compound, symmetry, case, functional, remark, "harmonic wavenumber (72-site cell, one k-point) [cm-1]"
monoclinic zirconia, P2_1/c, "N-Sc pair (NO–ScZr), charge +4, at a 3-fold site of O, C1 symmetry, local vibrational mode: the highest of 2", HSE06 at r2SCAN's lattice, "its lab check passed, but had no case like this; the structure may be metastable in r2SCAN", 1039